Simulation summary

| Compound | Symmetry | Case | Functional | Remark | Result |
|---|---|---|---|---|---|
| bilayer of α-In2Se3-type In2Te3 (fourfold side up) on α-In2Se3-type In2Te3 (fourfold side down) in AbBcA CaBbC stacking | - | stacking notation starts at the bottom, capitals mark anions | rev-vdW-DF2 | not checked against measurements; a layer's own planes slip at some shifts, so it may keep its form only by symmetry; sensitive to the choice of valence shells | distance from the top atomic plane of the lower layer to the bottom atomic plane of the upper layer 3.140 Å |
| an O dangling bond (backed by one Si) near the interface of SiO2 on Si0.75Ge0.25(110) strained to Si | - | 5.7 Å into the amorphous SiO2 from interface 1, total charge 0, reaction: O-H → bare O + H on a nearby anion | HSE06 + transition-state theory with a kT/h prefactor | one path at one site in one model; not checked against measurements | base-10 logarithm of the zero-point-corrected forward rate in s⁻¹ at 125 °C -18.2; base-10 logarithm of the zero-point-corrected forward rate in s⁻¹ at 400 °C -5.3 |
| InGaZnO₄ quenched into the amorphous state at 270 K ps⁻¹ | - | O atom (bonded to 1 In, 2 Ga and 1 Zn; to 1 In and 2 Ga without the defect; 3.91 Å from the defect) at an O vacancy with one H 3.5 Å away (charge -1; as H on metal; the missing O was bonded to 1 In and 3 Zn; the metals nearest to the vacant site are In at 1.6 Å, In at 1.8 Å, Zn at 2.0 Å, Zn at 3.6 Å and In at 3.9 Å) | r2SCAN | not checked against measurements; a learned potential made the glass; metals trap two of the electrons, and in HSE06 such forms are almost never as stable as charge +1; includes a lasting rearrangement of the glass; without the cell's charged background, about 0.2 eV higher per unit of positive charge; with the core hole its sign may differ | initial-state O 1s core-level shift (CLS) from the mean O binding energy in the defect-free film 0.30 eV; defect-induced initial-state shift in the O 1s binding energy of the same atom -0.03 eV |
| gas-phase ligand exchange between BBr₃ and SiH₂Cl₂ to form BHBr₂ and SiHBrCl₂ | - | - | CCSD(T)//ωB97X-D3(BJ) | not checked against measurements | reaction enthalpy ΔH_r (298 K) -23.6 kJ/mol |
| amorphous In-Ga oxide (In:Ga = 2:1) | - | Ga atom (bonded to 4 O; 2.77 Å from the defect) at an O vacancy with one H 2.6 Å away (charge -1; as H on metal; the missing O was bonded to 3 In and 1 Ga; the metals nearest to the vacant site are In at 1.7 Å, Ga at 2.2 Å, In at 2.2 Å, Ga at 2.5 Å and Ga at 3.5 Å) | r2SCAN | such values missed their lab check; a learned potential made the glass; metals trap two of the electrons, and in HSE06 such forms are almost never as stable as charge +1; the sign means little, as η is near 1 | ⁷¹Ga quadrupole coupling constant (C_Q) -14.7 MHz; asymmetry parameter of the nuclear quadrupole interaction 0.91 |
| hexagonal GaN | - | F-H pair (F_N–Hᵢ), total spin moment of 0 μB in the +3 charge state and 1 μB in the +2 charge state | DD-r2SCAN + one-dimensional multiphonon theory with HSE06 coupling | one charge is never the lowest (negative U); the pair isn't bound at some charges; one vibration describes it poorly; from an extrapolated curve; near or past the s-wave limit, so it only shows fast capture; such values missed their lab check badly, and real capture can be far faster | direct multiphonon-emission cross section for conduction-band electron capture at 300 K, q = +3 1.4e-11 cm² |
| the aqueous equilibrium [Fe(H2O)6]³⁺ + C4H5NO4²⁻ ⇌ [Fe(C4H5NO4)(H2O)3]⁺ + 3 H2O | - | ligand, in any protonation state: iminodiacetate | ωB97M-V/SMD//B3LYP-D4 with 12 explicit outer waters | this method missed its lab check; the method's mean absolute error on like measurements is 2.5 log units; a structure keeps a stray imaginary mode | log10 K_assoc at T = 25 °C 18.5 |
| monoclinic HfO2 | P21/c | In on Hf's site next to interstitial H, charge +1, spin 1/2, about C1 symmetry, nucleus: O with 3 Hf at 2.17 to 2.27 Å and 1 In at 2.19 Å, 2.61 Å from the atom with the most spin | r2SCAN on HSE06 geometries | - | ¹⁷O quadrupole coupling constant -1.37 MHz; atomic spin population (Voronoi partitioning) 0.026 electrons |
| CoSi₂ | #225 | vanadium on the Co site | optB86b-vdW on r2SCAN geometries | not checked against measurements | heat of solution of vanadium (references: bulk V and bulk Co) 2.28 eV |
| AlN(10-10) passivated with one NH₂ group on every outermost Al and one H atom on every outermost N | - | band of the rock of NH2 bonded to Al (6 modes per cell) at the reacting site before the step N-H* + MoO2Cl2 → N-MoO2Cl* + HCl, 0.9 nm² per periodic cell | PBEsol | - | harmonic band position averaged over modes with intensities as weights 731 cm⁻¹ |
| bare molybdenum (110) substrate | - | band of the symmetric C-H stretch of CH3 bonded to Si (one mode per cell) at the reacting site after the step SiHMe3 → SiMe3* + H*, 1.1 nm² per periodic cell | r2SCAN+rVV10 | such values missed their lab check in r2SCAN+rVV10; the product may have lower forms | harm. freq. 2993 cm⁻¹; anharmonic wavenumber estimated from a Morse potential 2865 cm⁻¹; harmonic wavenumber after deuteration (H → D) 2150 cm⁻¹ |
| 4H-SiC | - | Sc-vacancy pair (Sc_Si–V_C), 4H polytype, charge -2, spin 1/2, on the hexagonal site of C and the quasi-cubic site of Si, about Cs symmetry, nucleus: Si with 4 C at 1.85 to 1.89 Å, 5.25 Å from the atom with the most spin, mean of 2 alike | DD-PBE0 on HSE06 geometries | the isotropic part lacks core polarization | ²⁹Si isotropic hyperfine coupling constant -10.2 MHz; ²⁹Si anisotropic hyperfine parameter b (with A∥ = a + 2b) -1.07 MHz |
| gaseous IrCp(N2) | - | name: (cyclopentadienyl)(dinitrogen)iridium | G0W0@ωB97X-D3(BJ)//ωB97X-D3(BJ) | not checked against measurements | BE of occupied level 19 (levels counted from the highest, degeneracies grouped) 27.4 eV; BE of occupied level 20 (levels counted from the highest, degeneracies grouped) 33.9 eV |
| hexagonal La₂O₃ | #164 | Hf-vacancy pair (Hf_La–V_La), global-minimum configuration found for each charge state | DD-r2SCAN | not checked against measurements | (2-/3-) defect level above the top of the valence band 5.53 eV; pressure coefficient of the energy separation from the VBM up to the (-2/-3) level 0 meV/GPa; pressure coefficient of the depth of the (-2/-3) charge transition level below the conduction band edge 3 meV/GPa |
| gas-phase protolysis Pt(CH3)3Cp + PH3 → Pt(CH3)2(PH2)Cp + CH4 | - | - | ωB97X-D3(BJ) | - | newly formed Pt–P bond distance in product 1 2.30 Å; Pt–P Mayer bond order in the first product (new bond) 0.97; first product's Hirshfeld charge on platinum 0.44 e; distance between the newly bonded H and C atoms in the second product 1.10 Å; BO_Mayer(H–C) of the new bond in product 2 1.00 |
| theta-Al₂O₃ | - | N-vacancy pair (N_O–V_Al), charge +4, at a 3-fold site of O, Cs symmetry, local vibrational mode: the highest of 3 | r2SCAN | its lab check passed, but had no case like this; the structure may be metastable in r2SCAN | harmonic wavenumber shift Δν for ¹⁵N-for-¹⁴N substitution at the defect's nitrogen atom -34.1 cm⁻¹; harmonic isotopic shift on replacing ¹⁶O with ¹⁸O at a site 1.25 Å from the defect's N -13.0 cm⁻¹ |
| diamond (C) | - | B-Mg pair (B_C–Mg_C), charge +1, spin 1, about C3v symmetry, nucleus: C with 4 C at 1.53 to 1.55 Å, 2.34 Å from the atom with the most spin, mean of 3 alike | PBEsol on HSE06 geometries | - | carbon-13 contact hyperfine coupling 9.87 MHz; dipolar ¹³C hyperfine coupling constant T (A∥ = a_iso + 2T) 2.33 MHz; atomic spin population (Voronoi partitioning) 0.034 electrons |
| low-cristobalite SiO₂ (101) facet terminated by single silanols at 4.9/nm² | - | C atom (in a molecule with no bond to the surface; bonded to 3 H and C; one of 3 alike) of intact adsorbed tBuOH, adsorbate coverage of 0.61 per nm² | r2SCAN ΔSCF on r2SCAN+rVV10 geometries | its lab check passed, but had no case like this | C 1s core-level binding energy (CLBE, from the surface's pre-adsorption vacuum level, aligned to one measured peak) 290.62 eV |
| C vacancy (V_C) near the SiO₂/4H-SiC(1-100) interface | - | 3.8 Å inside the 4H-SiC as measured from interface 2, site with 4 bonds to Si | HSE06 | one site in one model; this method missed its lab check; includes rebonding | vertical charge transition level (charge -1 to -2) above the valence-band maximum of 4H-SiC 3.51 eV; Franck-Condon shift in the final state of the -1 → -2 charge transition 0.79 eV; vertical charge transition level (charge -2 to -1) above the valence-band maximum of 4H-SiC 2.16 eV; Franck-Condon shift in the final state of the -2 → -1 charge transition 0.56 eV; ΔQ (-1/-2) 3.0 amu^½ Å |
| product complex (PC) for the abstraction W(CH₃)₆(g) + NH₂(g) → W(CH₂)(CH₃)₅(g) + NH₃(g) | - | S = 1/2 | PBE0-D3(BJ)//ωB97X-D3(BJ) | not checked against measurements | H(298 K) − ΣH(free reactants, 298 K) -76.3 kJ/mol |
| oxidation of the In–As bond in the InAs cluster model In(OH)₂(H₂O)-AsH₂ by H₂O₂ in aqueous solution | - | stepwise oxidation mechanism, 2 additional explicit waters, etchant concentration 1 mol/L | PBE0-D3(BJ)/SMD//B3LYP-D4 | this method missed its lab check; the change with temperature is unreliable; the metal has fewer neighbors than in many solids, so may react far more easily than its film; the metal may hold too few waters; ωB97M-V's barriers on metals are below measured ones | log10(k_Eyring/s⁻¹) per bond at 80 °C with 1 mol/L etchant -4.8 |
| bare ruthenium (0001) substrate | - | band of the skeletal bend at CH bonded to two C and Ru (mixed with the bend of CH bonded to two C and Ru; skeletal bend at Ru bonded to two C and 9 Ru; the 2nd highest in wavenumber of 3 such; one mode per cell) at the reacting site after the step RuCp2 → Ru(C5H5)* + C5H5*, 1.0 nm² per periodic cell | r2SCAN+rVV10 | such values missed their lab check in r2SCAN+rVV10; the product may have lower forms | harm. freq. 767 cm⁻¹ |
| amorphous phase of In-Ga-Zn-O with 1:2:1 cation stoichiometry | - | Zn atom (bonded to 5 O at 1.93 to 2.15 Å), undefected host, quenched structure no. 6 | r2SCAN with semicore states | such values missed their lab check; a learned potential made the glass | ⁶⁷Zn quadrupolar coupling constant C_Q 24.8 MHz |
| protolytic elimination of HI from SiH₂I₂ + (CH₃)₃CNH₂ to form SiH₂INHC(CH₃)₃ in the gas phase | - | - | transition-state theory with Eckart tunneling on r2SCAN-D4//ωB97X-D3(BJ) | the same calculation in ωB97M-V missed its lab check on rates | log10 of the bimolecular rate constant in cm³/(molecule·s) at 100 °C (high-pressure limit) -13.9; log10 of the bimolecular rate constant in cm³/(molecule·s) at 200 °C (high-pressure limit) -14.3; log10 of the bimolecular rate constant in cm³/(molecule·s) at 300 °C (high-pressure limit) -14.4; log10 of the bimolecular rate constant in cm³/(molecule·s) at 400 °C (high-pressure limit) -14.6 |